First-principles data

the reaction H2* + Cl* → HCl* + H* on Si-terminated C49-TiSi2(021) (axes a < c < b) | rev-vdW-DF2 | stretched H–H distance of the dissociating bond in the transition state: 0.86 Å | d$_{TS}$(H-Cl), forming bond: 1.77 Å | magnitude of the TS imaginary frequency with the slab atoms held fixed: 377 1/cm | net charge on the adsorbate at the saddle point (Bader partitioning): -0.67 e | zero-point energy correction to the forward activation energy: 0.03 eV
bare W(110), inhibitor layer of C6H6 (bound by C6H6 → C6H5* + ½ H2), 1.48 nm² cell, 0.7 molecules per nm² | r2SCAN+rVV10 | work function: 4.45 eV
amorphous Ga-Zn oxide (Ga:Zn = 2:1), Zn atom (bonded to 4 O; 2.19 Å from the defect) at an O vacancy holding one H (charge +1; as H on metal; the missing O was bonded to 2 Ga and 1 Zn; nearest metals Ga at 1.8 Å, Zn at 2.2 Å, Ga at 2.8 Å, Ga at 3.1 Å and Ga at 3.3 Å) | r2SCAN (remark: not checked against measurements; a learned potential made the glass; without the cell's charged background, about 0.2 eV higher per unit of positive charge; with the core hole its sign may differ) | initial-state ΔBE(Zn 1s) vs. the Zn mean in the defect-free film: 0.67 eV | change in the atom's initial-state Zn 1s binding energy on introducing the defect: 0.36 eV
TiCl$_4$ + AlH$_3$ → TiHCl$_3$ + AlH$_2$Cl (gas-phase ligand exchange) | ωB97X-D3(BJ) | ΔS$_{rxn}$ at 298 K and 1 bar: 30.4 J/(mol K) | ΔZPE of reaction: 2.4 kJ mol⁻¹
Rb + Zr system (two neutral atoms in free space), different orbitals for different spins, lowest state found | scalar-relativistic Hartree-Fock (remark: unlike r2SCAN's) | twice the total spin projection (2S_z) at 1.1 Å: 3 | twice the total spin projection (2S_z) at 1.2 Å: 5
MoCl$_4$* → MoCl$_3$* + Cl* on Mo(110) precovered with 3.6 C$_2$H$_5$/nm², surface cell area 1.12 nm² | harmonic transition-state theory on rev-vdW-DF2 (remark: this method missed its lab check on clean surfaces' barriers; may be too fast, as any rise to the separated fragments isn't counted; further bonds break past the saddle) | common logarithm of the reaction probability per surface collision from the gas phase at 300 °C, layer blocking not included: 0.0
the reaction CHNH2* → CHNH* + H* on Al-terminated Al3Ti(110) | harmonic transition-state theory on rev-vdW-DF2 (remark: this method missed its lab check on barriers) | log₁₀ of the forward rate constant k$_f$ (s⁻¹) at 200 °C: 4.8 | log₁₀ of the forward rate constant k$_f$ (s⁻¹) at 300 °C: 6.2 | log₁₀ of the forward rate constant k$_f$ (s⁻¹) at 400 °C: 7.1 | common logarithm of the rate constant of the back reaction in s⁻¹ per site, at 300 °C and unit coverages: 2.7
gas-phase reaction CoCp(CO) + SiH3OH → CoH(OSiH3)Cp(CO), second reactant: a molecular model of a lone silanol, in its smallest model; surface modeled: silica | ωB97X-D3(BJ) | activation entropy ΔS‡ at 298 K and 1 bar for the singlet pathway from isolated reactants: -186.8 J/(mol K) | ΔZPE‡ (singlet, relative to separated reactants): -1.4 kJ mol⁻¹
the gas-phase dissociative ionization e⁻ + CHClBr2 → CHBr2⁺ + Cl + 2 e⁻ | PBE0-D3(BJ)//ωB97X-D3(BJ) | E$_{th}$ (thermochemical, 0 K): 11.23 eV
clean Ru(0001), reaction [C6H17N2Si]* + HfCp2Cl2 → Cl* + [C6H17N2Si]Hf(C5H5)2Cl* (HfCp2Cl2 = dichlorobis(cyclopentadienyl)hafnium) at a full inhibitor layer of bis(dimethylamino)dimethylsilane (bound by SiMe2(NMe2)2 → SiC6H17N2* + ½ H2; 1.9 per nm²), 1.57 nm² supercell | r2SCAN+rVV10 (remark: not checked against measurements) | final-state energy with products adsorbed, relative to reactants at infinite separation: 0.33 eV
amorphous InGaZnO4 of low density (4.75 g/cm³), O atom (bonded to 1 Ga and 2 Zn; 3.73 Å from the defect) at interstitial H (charge -1; as a hydroxyl; nearest metals Ga at 2.4 Å, Ga at 2.5 Å, Zn at 2.5 Å, Zn at 3.2 Å and In at 3.4 Å) | HSE06 on r2SCAN geometries (remark: such values missed their lab check; a learned potential made the glass; metals trap two of the electrons, and in HSE06 such forms are almost never as stable as charge +1; includes a lasting rearrangement of the glass) | C_Q (e²qQ/h) of ¹⁷O: 5.67 MHz
the reaction SiH2OC(CF3)(CHC(CF3)(O))* → SiHOC(CF3)(CHC(CF3)(O))* + H* on Cu(111) | harmonic transition-state theory on RPBE//rev-vdW-DF2 | log₁₀ of the forward rate constant k$_f$ (s⁻¹) at 200 °C: 1.2 | log₁₀ of the forward rate constant k$_f$ (s⁻¹) at 300 °C: 3.1 | log₁₀ of the forward rate constant k$_f$ (s⁻¹) at 400 °C: 4.5 | common logarithm of the rate constant of the back reaction in s⁻¹ per site, at 300 °C and unit coverages: 11.6
clean β-Si$_3$N$_4$(0001) surface, surface Si atom (bonded to 3 N, and to Cl of the adsorbate; 0.3 Å below the adsorbate-free surface's top heavy atom) beside intact adsorbed AlMe2Cl, coverage 0.67 × 10¹⁴ cm⁻² | HSE06 ΔSCF on r2SCAN+rVV10 geometries (remark: its lab check passed, but had no case like this; the surface is metastable, as it has a lower form; at best metastable, as a reacted form is lower) | Si 2p3/2 binding energy (referenced to the vacuum level of the adsorbate-free surface, calibrated to one measured line): 108.28 eV | silicon 2p3/2 core-electron binding energy shift (ΔCEBE) from the same level in the substrate: 1.47 eV
hydroxyl-covered (0001) face of alpha-Al$_2$O$_3$ with 15.3 bridged OH groups/nm², band of the bend of OH bonded to two Al (mixed with the bend of OH bonded to two Al and Mo; the 2nd highest in wavenumber of 4 such; 2 modes per cell) at the reacting site after the step O-H* + MoOCl4 → O-MoOCl3* + HCl, cell area 1.4 nm² | PBEsol (remark: not checked against measurements; the product may have lower forms; rough, from few k-points) | infrared band strength per cell, summed over the two in-plane axes: 260 km/mol
clean (110) surface of RuAl, surface Ru atom (bonded to H, 6 Al and 4 Ru, and to Si of the adsorbate; 0.1 Å above the adsorbate-free surface's top heavy atom) beside reacted SiHMe3 (split into C2H6Si (on Ru), H (on Ru) and CH3 (on Ru)), coverage 1.00 × 10¹⁴ cm⁻² | r2SCAN+rVV10 (remark: other products may be lower) | Ru–H bond length: 1.65 Å | distance from Ru to its nearest bonded Al neighbour: 2.57 Å | longest Ru–Al bond: 2.68 Å | minimum bond distance r$_{min}$(Ru–Ru): 2.98 Å | length of the longest ruthenium–ruthenium bond: 3.06 Å | Ru–Si bond length to the adsorbate: 2.40 Å
initially clean Ag(111) after adsorption of 4.6 I atoms per nm², reaction HI(g) → I(surface) + 1/2 H2(g), 0.86 nm² surface cell | r2SCAN+rVV10 (remark: this method missed its lab check) | mean energy change of the reaction on going from zero to this coverage: -1.83 eV